Simulation summary

formula & space group & system & theory & result \\
\hline
V₅Ru & Cmmm, No. 65 & under biaxial strain of +0.75% in the (100) plane & LDA & near-Fermi-level density of states (DOS, window half-width ≈ 0.2 eV) 0.985 states/eV per atom \\
Al₃Au₄Zn & P4/mmm, No. 123 & - & GGA-PBEsol & cell volume per atom 15.8 Å³/atom \\
Sr₂RhAl & R3m, No. 160 & - & GGA-PBEsol & intrinsic resistivity at 300 K 25.0 uOhm cm \\
In₂SbSe & P4/mmm, No. 123 & - & SCAN & calculated band gap 0.00 eV \\